Computed values

crystal	case	method	remark	C_Q(¹⁷O) [MHz]	quadrupole asymmetry parameter η
low-density a-InGaZnO₄ (ρ = 4.75 g/cm³)	O atom (bonded to 1 In, 1 Ga and 1 Zn at 1.88 to 2.25 Å), sample 3, generated by quenching, no defect introduced	DFT (r2SCAN)	such values missed their lab check; a learned potential made the glass	3.82	0.10